Calculated properties

According to r²SCAN, Cs2NiCl5 (I4mm) has a hole mass (harmonic mean over directions) of 1.877 m_e, a shear modulus (Hill average) of 6.04 GPa, a Young's modulus (Hill average) of 15.48 GPa, an elastic constant C11 of 17.95 GPa, an elastic constant C12 of 6.88 GPa and an elastic constant C13 of 9.57 GPa. At the r2SCAN0 level, triclinic Na₆Ca₃Ge₃Se₂Br₁₆ (P1, No. 1) (far configuration) (remark: doubtful: it includes the strain energy of another functional's geometry) shows an interaction energy of the pair (negative for attraction) of -0.057 eV. At the r²SCAN level, the (10-10) surface of La2CrAl3 (P63/mmc) (14.8 Å film) shows a magnetic moment of 0.5 μB per atom. According to GGA-PBEsol, the (10-10) surface of Ba2TiMnSe6 (P-3m1) (18.0 Å film) (remark: not the ground state) has a mean distance to the nearest neighbour of 2.636 Å, a distance between the film's outermost nuclei of 16.07 Å and a shortest distance between two atoms of 2.424 Å. According to r²SCAN, orthorhombic CaLaIr (Pnma, No. 62) has a lattice constant a of 8.173 Å, a lattice constant b of 4.469 Å and a lattice constant c of 8.804 Å. According to GGA-PBEsol, monoclinic Sr₂Pd₂Ga (C2/c, No. 15) has a lowest optical phonon at the zone centre (negative if imaginary) of 71.52 cm⁻¹. According to r²SCAN, the (001) face of cubic Sr₂P (Fd-3m, No. 227) (film thickness 9.3 Å) has a surface energy of 0.4 J/m². According to GGA-PBEsol, the (10-10) face of trigonal CaAu₂AgAl₂ (P-3m1, No. 164) (film thickness 7.7 Å) has a calculated band gap of 0.0 eV. According to r2SCAN+D3(BJ)+SOC, the (111) face of Cu3Au-type Pt₃In (film thickness 9.2 Å) has a surface energy of 1.9 J/m². According to r²SCAN, monoclinic ordered SrSi₀.₂₅Ge₀.₇₅F (Pm, No. 6) has a volume of 21 Å³ per atom. According to OFR2, a neutral In interstitial in In4Al3PAs6 (R3m) (42-atom cell) has a calculated gap between filled and empty levels of 0.000 eV. At the r²SCAN level, orthorhombic TiV₂Si₆ (C222, No. 21) shows a volume of 13 Å³ per atom.